Task: estimate the r2SCAN result for Zn₅Mg₃Te₈ (space group No. 6) (remark: doubtful: it includes the strain energy of another functional's geometry).
Answer: formation enthalpy -0.7 eV/atom

Q: What does PBE give for HfGeSi₂O₈ (space group No. 119)?
A: The formation enthalpy is -2.4 eV/atom.

Q: What does MS2 give for IrPb (space group Pm-3m) (remark: doubtful: it includes the strain energy of another functional's geometry)?
A: The formation enthalpy is 0.6 eV/atom.

Experiment gives NbNaO3 (Pbcm) a formation enthalpy of -1315.9 kJ/mol (298 K).
Task: estimate the PBE result for T1-phase NbNaO₃ (remark: doubtful: it includes the strain energy of another functional's geometry).
Answer: formation enthalpy -2.5 eV/atom

Q: What does WC give for NbTaLiKO₆ (space group No. 5) (remark: doubtful: it includes the strain energy of another functional's geometry)?
A: The formation enthalpy is -2.6 eV/atom.

Task: estimate the PBEsol result for InLiSe₂ (space group No. 156).
Answer: formation enthalpy -0.8 eV/atom

Q: What does SevenNet-0+D3(BJ) (machine-learned potential) give for AlGaIn₂S₆ (space group No. 187)?
A: The formation enthalpy is -0.7 eV/atom.

Task: estimate the LDA result for Na₂NI (space group No. 187).
Answer: formation enthalpy -0.9 eV/atom